DFT results

[r2SCAN+rVV10//rev-vdW-DF2] the reaction Ti(CH3)Cl3* → Ti(CH3)Cl2* + Cl* on Si/Ti-terminated C54-TiSi2(131) (axes a < b < c) (remark: this method puts whole depositions too far uphill): energy of reaction with all species adsorbed separately = -1.00 eV
[HSE06-D3(BJ)//r2SCAN+rVV10] hydroxylated anatase TiO2(001), with 4.7 terminal OH per nm², reaction O-H* + Ti(NEtMe)4 → O-Ti(NEtMe)3* + HNEtMe (first ligand exchange), 1.28 nm² cell (remark: not checked against measurements): E(separated products) − E(separated reactants) = -1.87 eV, best-site reaction energy including product desorption, from separated reactants to separated products (best of the sites found) = -1.94 eV, energy of reaction from isolated reactants to adsorbed products, before any product desorbs = -1.86 eV, energy of desorption of the gaseous product = -0.01 eV
[RPBE//r2SCAN+rVV10] bare (1-102) surface of α-Al2O3, etch step (*F)2(*O)(*OH)2AlF → the surface without it + AlF3(g) (AlF3 leaving; once the site has reacted with 3 HF), 1.22 nm² cell (remark: not checked against measurements; other bonds change too): reaction energy (products separated) = 2.57 eV, desorption energy E_des of the volatile product = 2.37 eV
[optB88-vdW//rev-vdW-DF2] acac* + H2O2* → Hacac* + OOH* on Cu(111), Hacac: acetylacetone (enol), acac: acetylacetonate (remark: not checked against measurements): energy of reaction with all species adsorbed separately = -0.19 eV
[RPBE//r2SCAN+rVV10] hydroxylated monoclinic HfO2(-111) with 2.3 terminal and 2.3 bridging OH/nm², reaction O-H* + O-AlMe(OiPr)* → (O)2Al(OiPr)* + CH4 (later ligand exchange; following O-H* + AlMe2(OiPr) → O-AlMe(OiPr)* + CH4; the grafted Al is bonded to one O and one OH of the surface), 1.31 nm² cell (remark: not checked against measurements): E_rxn to fully separated products = 0.60 eV, reaction energy with products still adsorbed = 0.70 eV, energy of desorption of the gaseous product = -0.10 eV
[HSE06-D3(BJ)//r2SCAN+rVV10] ScF3(100) at its fivefold site, ligand transfer F* + Sn(acac)2 → acac* + SnF(acac), which hands acac to a top Sc atom (originally bonded to 5 F), 1.62 nm² cell (remark: not checked against measurements; the product has a lower form): energy of reaction between the separated reactants and the separated products = 0.33 eV, ΔE_des of the gaseous product = 2.15 eV
[r2SCAN+rVV10//rev-vdW-DF2] reaction Mo(C6H6)2* + O* → Mo(cyclo[CCHCHCHCHCH])(C6H6)* + OH* on Mo(321) (remark: this method puts whole depositions too far uphill; an adsorbate's ring lies on the surface, and has nearly left its metal): energy of reaction with all species adsorbed separately = 0.01 eV
[optB88-vdW//rev-vdW-DF2] CHCHCHCHCCH(a) → CHCHCCHCCH(a) + H(a) on the Ir(100) facet (remark: not checked against measurements): energy of reaction with all species adsorbed separately = -0.01 eV
[r2SCAN+rVV10//rev-vdW-DF2] the reaction Al(CH3)2Cl2* → Al(CH3)Cl2* + CH3* on Al/Ru-terminated RuAl(110) (remark: this method puts whole depositions too far uphill; a bond is so stretched that an adsorbate may be little more than its pieces; the slab's lower magnetic state isn't used): energy of reaction with all species adsorbed separately = -0.63 eV
[ωB97M-V//r2SCAN+rVV10] chlorine-terminated Si(001)-2×1 surface, reaction BH3(g) + Cl* → BH2* + HCl(g) (exchange with a surface group; the two bonds swap partners) at a surface Ge atom next to Ge, 2.36 nm² cell (remark: not checked against measurements): E(separated products) − E(separated reactants) = 0.43 eV
[r2SCAN+rVV10] ZrSiO4 (amorphous), reaction Si-O + H2 → Si-H + H-O of one molecule with one Si-O bond, at one 1.67 Å bond picked as typical, with the attacked Si bonded to 4 O, and the leaving O to 1 Si and 2 Zr at angles of 126° and 129° to the bond (remark: this method missed its lab check on reaction energies; a learned potential made the glass; the search is unsure in glasses with a metal): reaction energy relative to the gas-phase molecule and the pristine glass (negative = exothermic) = 1.99 eV
[RPBE//rev-vdW-DF2] reaction Hf(NH2)Cp2Cl2* → HfCp2(NH)Cl2* + H* on Hf/N-terminated HfN(100) (remark: this method puts whole depositions too far uphill; an adsorbate's ring lies on the surface, and has nearly left its metal): energy of reaction with all species adsorbed separately = -0.49 eV